First-principles data

Task: estimate the PBEsol result for MoCuCo (P21/m) (on the lattice of MoIrCo).
Answer: average distance from each atom to its closest neighbor 2.496 angstrom and mean Cu-site bond distance (CN = 12) 2.645 angstrom

Task: estimate the HSE06+D3 result for HP1-SiS2 (under uniaxial strain of -3.6% in the [001] direction, other dimensions fixed).
Answer: average distance from each atom to its closest neighbor 2.118 angstrom, shortest center-to-vertex distance in the Si coordination polyhedron 2.115 angstrom and longest Si–X distance (X = first-shell neighbor) 2.127 angstrom

Q: What does r2SCAN give for HgAl4As4S (R3m, rhombohedral) (at the lattice parameters of HgGa4As4S)?
A: The average distance from each atom to its closest neighbor is 2.425 angstrom and the mean Al-site bond distance (CN = 4) is 2.447 angstrom.

Q: What does r2SCAN+D3(BJ) give for Sb2PTe3 (Cm, monoclinic) (at the lattice parameters of As2PTe3)?
A: The average distance from each atom to its closest neighbor is 2.765 angstrom and the mean radius of the first coordination shell around the antimony site is 2.908 angstrom.

Task: estimate the r2SCAN result for Ti5ZnPb2 (I4/mmm, tetragonal) (at the lattice parameters of Ti5ZnGa2).
Answer: average distance from each atom to its closest neighbor 2.724 angstrom and mean Pb-site bond distance (CN = 12) 2.903 angstrom

Q: What does r2SCAN give for V4Au (Fmmm, orthorhombic) (at the lattice parameters of Ta4Au)?
A: The average distance from each atom to its closest neighbor is 2.641 angstrom and the mean V-site bond distance (CN = 14) is 3.007 angstrom.

Task: estimate the r2SCAN result for ordered CaNbSn0.5Ge0.5 (Cmcm, orthorhombic) (under uniaxial strain of +1% in the [010] direction, other dimensions fixed).
Answer: average distance from each atom to its closest neighbor 2.904 angstrom, shortest center-to-vertex distance in the Sn coordination polyhedron 2.933 angstrom and longest Sn–X distance (X = first-shell neighbor) 3.414 angstrom

Q: What does r2SCAN give for Ge3Si2C (Cm, monoclinic) (+2% biaxial strain parallel to (001), zero out-of-plane strain)?
A: The average distance from each atom to its closest neighbor is 2.163 angstrom, the shortest center-to-vertex distance in the C coordination polyhedron is 2.032 angstrom and the longest C–X distance (X = first-shell neighbor) is 2.098 angstrom.

Task: estimate the r2SCAN result for HfZrSiO6 (I4mm, tetragonal) (at the lattice parameters of HfZrTiO6).
Answer: average distance from each atom to its closest neighbor 2.137 angstrom and mean Si-site bond distance (CN = 8) 2.105 angstrom

Task: estimate the HSE06+D3 result for WCl6 (R-3) (+4.5% shear strain between [1-100] and [11-20]).
Answer: average distance from each atom to its closest neighbor 2.280 angstrom, shortest center-to-vertex distance in the Cl coordination polyhedron 2.279 angstrom and longest Cl–X distance (X = first-shell neighbor) 2.281 angstrom

Task: estimate the r2SCAN+D3(BJ) result for Hf2SnS4Te2 (P3m1) (-2.4% biaxial strain in the (0001) plane, other dimensions held).
Answer: average distance from each atom to its closest neighbor 2.612 angstrom, shortest center-to-vertex distance in the S coordination polyhedron 2.503 angstrom and longest S–X distance (X = first-shell neighbor) 2.573 angstrom

Q: What does HSE06 give for KAlSe2 (I4/mcm) (+2.4% biaxial strain in the (001) plane, other dimensions held)?
A: The average distance from each atom to its closest neighbor is 2.619 angstrom, the shortest center-to-vertex distance in the K coordination polyhedron is 3.218 angstrom and the longest K–X distance (X = first-shell neighbor) is 3.538 angstrom.

Task: estimate the r2SCAN+rVV10 result for Ge6SnSe8 (R-3, rhombohedral) ([1-100]–[0001] shear strain: +2.4%).
Answer: average distance from each atom to its closest neighbor 2.538 angstrom, shortest center-to-vertex distance in the Sn coordination polyhedron 2.722 angstrom and longest Sn–X distance (X = first-shell neighbor) 2.726 angstrom

Q: What does r2SCAN give for Ni8Al2P (Immm, orthorhombic) (under uniaxial strain of +2.4% in the [100] direction, other dimensions fixed)?
A: The average distance from each atom to its closest neighbor is 2.304 angstrom, the shortest center-to-vertex distance in the P coordination polyhedron is 2.126 angstrom and the longest P–X distance (X = first-shell neighbor) is 2.409 angstrom.

Q: What does r2SCAN give for In2AlAs2Sb (P-3m1, trigonal) (at the lattice parameters of In2AlP2Sb)?
A: The average distance from each atom to its closest neighbor is 2.727 angstrom and the mean As-site bond distance (CN = 6) is 2.687 angstrom.

Q: What does PBEsol give for Mn3Sn2 (Pnma, orthorhombic) (-2.25% biaxial strain parallel to (001), zero out-of-plane strain)?
A: The average distance from each atom to its closest neighbor is 2.521 angstrom, the shortest center-to-vertex distance in the Sn coordination polyhedron is 2.554 angstrom and the longest Sn–X distance (X = first-shell neighbor) is 3.089 angstrom.

Task: estimate the r2SCAN+rVV10 result for In3GaN3Sb (P3m1, trigonal) (at the lattice parameters of In3AlN3Sb).
Answer: average distance from each atom to its closest neighbor 2.154 angstrom and mean Ga-site bond distance (CN = 4) 1.988 angstrom

Task: estimate the HSE06 result for rhombohedral Lu6MoO12 (R-3) (on the lattice of Y6MoO12).
Answer: average distance from each atom to its closest neighbor 2.082 angstrom and mean Lu-site bond distance (CN = 7) 2.344 angstrom

Q: What does r2SCAN give for Pb3O4 (P42/mbc) (-3.6% uniaxial strain along [110], other dimensions held)?
A: The average distance from each atom to its closest neighbor is 2.186 angstrom, the shortest center-to-vertex distance in the Pb coordination polyhedron is 2.124 angstrom and the longest Pb–X distance (X = first-shell neighbor) is 2.333 angstrom.

Task: estimate the HSE06+D3 result for rhombohedral S (R-3, rhombohedral) (+2.25% biaxial strain parallel to (0001), zero out-of-plane strain).
Answer: average distance from each atom to its closest neighbor 2.045 angstrom, shortest center-to-vertex distance in the S coordination polyhedron 2.045 angstrom and longest S–X distance (X = first-shell neighbor) 2.045 angstrom

Task: estimate the r2SCAN result for Ti2NbWC3 (Cm, monoclinic) (+2.4% biaxial strain parallel to (001), zero out-of-plane strain).
Answer: average distance from each atom to its closest neighbor 2.122 angstrom, shortest center-to-vertex distance in the C coordination polyhedron 2.103 angstrom and longest C–X distance (X = first-shell neighbor) 2.238 angstrom

Q: What does PBEsol give for Ni2Cu (P-3m1) (+1.5% biaxial strain in the (0001) plane, other dimensions held)?
A: The average distance from each atom to its closest neighbor is 2.465 angstrom, the shortest center-to-vertex distance in the Ni coordination polyhedron is 2.447 angstrom and the longest Ni–X distance (X = first-shell neighbor) is 2.507 angstrom.

Task: estimate the r2SCAN result for MnP-type MoAs (under uniaxial strain of +1.5% in the [010] direction, other dimensions fixed).
Answer: average distance from each atom to its closest neighbor 2.541 angstrom, shortest center-to-vertex distance in the As coordination polyhedron 2.541 angstrom and longest As–X distance (X = first-shell neighbor) 3.003 angstrom

Q: What does PBEsol give for HfMnAu6 (C2/m, monoclinic) (under uniaxial strain of +3.6% in the [010] direction, other dimensions fixed)?
A: The average distance from each atom to its closest neighbor is 2.845 angstrom, the shortest center-to-vertex distance in the Hf coordination polyhedron is 2.879 angstrom and the longest Hf–X distance (X = first-shell neighbor) is 2.980 angstrom.